When LiGaSeS [I212121] (+0.75% biaxial strain in the (001) plane) is calculated with DFT (r2SCAN), the lattice constant a is 5.699 Å, the b-axis lattice constant is 5.830 Å, the c lattice constant is 10.45 Å, the ρ is 3.592 g/cm³, the average nearest-neighbor distance is 2.364 Å and the longest S–X distance (X = first-shell neighbor) is 2.461 Å.

When GeSi5C2 [R3m] is calculated with hybrid DFT (HSE06), the density of electronic states g(E) within roughly 0.2 eV on either side of the Fermi level is 0.103 states/eV per atom.

When HfTa2NbC4 [Pmmm] is calculated with DFT (LDA), the density of electronic states g(E) within roughly 0.2 eV on either side of the Fermi level is 0.313 states/eV per atom.

When Mg2Cd4S3Se3 [Cm] is calculated with DFT (PBEsol), the average volume per atom is 20.3 Å^3/atom.

We ran optB88-vdW on InGaP2 [No. 8] (remark: doubtful: it includes the strain energy of another functional's geometry) and found that its formation energy is -0.29 eV/atom.

When SrMgZnGa2 [No. 119] (at 3 gigapascals) is calculated with DFT (PBEsol), the density of electronic states g(E) within roughly 0.2 eV on either side of the Fermi level is 0.406 states/eV per atom.

When RbKTl2Br2Cl2 [No. 10] is calculated with DFT (PBEsol) (remark: doubtful), the hole effective mass (harmonic mean over directions) is 1.120 m_0.

When Hg4SeTe3 [No. 115] is calculated with PET-MAD-S 1.6 (machine-learned potential), the softest optical mode frequency at q = 0 (negative if unstable) is 18.55 cm⁻¹.

When ScNi4Cu [No. 216] (at 2 gigapascals) is calculated with hybrid DFT (HSE06) (remark: without LO-TO splitting), the highest-frequency Γ mode without LO–TO splitting is 398 cm⁻¹.

When Sc2AsO2 [No. 139] is calculated with DFT (PBEsol), the softest optical mode frequency at q = 0 (negative if unstable) is 60.31 cm⁻¹.

When NiAu [R-3m] is calculated with hybrid DFT (HSE06), the net magnetic moment μ is 0.56 μ_B/atom.

We ran hybrid DFT (HSE06) on Hg5Cu [No. 123] and found that its average volume per atom is 22.4 Å^3/atom.

We ran GAM on Zr2Ir [No. 140] (remark: without LO-TO splitting) and found that its highest-frequency Γ mode without LO–TO splitting is 192 cm⁻¹.

We ran r2SCAN+SOC on TiTaCN [No. 166] and found that its density of electronic states g(E) within roughly 0.2 eV on either side of the Fermi level is 0.328 states/eV per atom.

When Rh2PtSn [No. 123] is calculated with N12, the formation energy is -0.41 eV/atom.

When LaNiZnGe2 [No. 119] (in the LaPdZnGe2 lattice) is calculated with DFT (PBEsol), the resistivity ρ at 300 K is 31.9 micro-ohm cm.